RPBE at r²SCAN's lattice predicts that a defect pair of an O-site vacancy and an Al-for-Si substitution in zircon-type HfSiO4 (defect charge +1, Cs point symmetry) has a mean distance from Al to 3 O neighbours (for the defect's Al) of 1.714 Å. PBEsol at r²SCAN's lattice gives a defect pair of a Hf-for-Y substitution and an Al-for-Y substitution in bixbyite Y2O3 (q = 0, point group C1) a mean distance from Al to 3 O neighbours (for the defect's Al) of 1.842 Å. HSE06 at r²SCAN's lattice gives an Al interstitial in α-Al2O3 (q = +1, point group C3) a mean distance from Al to 3 O neighbours (for the defect's Al) of 1.938 Å.